Calculated properties

[PET-MAD-S 1.6 (machine-learned potential)] MoAlB₄ (space group Immm, no. 71), C atom occupying a B lattice site (C_B), 1 in 16: substitution energy = 1.64 eV